DFT results

At the PBEsol level, W$_{2}$MoO$_{9}$ (Cmmm, orthorhombic) (under +0.75% shear between [001] and [010]) (remark: doubtful: the gap is so narrow that the bands may be inverted) shows a hole mass (harmonic mean over directions) of 1.835 m_e.